Simulation summary

Compound; System; Theory; Remark; Upper limit of the stable charge-state range [e]
α-quartz silicon dioxide; complex formed by Mg on the Si site and a vacant O site; HSE06 hybrid DFT; "the host may rearrange around Mg_Si–v_O(+2); a lower state of Mg_Si–v_O(+2) may be missing; Mg_Si–v_O(+2) may not be converged; shallow levels aren't counted"; 2
cubic scandia; complex formed by Al on the Sc site and a vacant Sc site; HSE06 hybrid DFT; "the host may rearrange around Al_Sc–v_Sc(+2); shallow levels aren't counted"; 2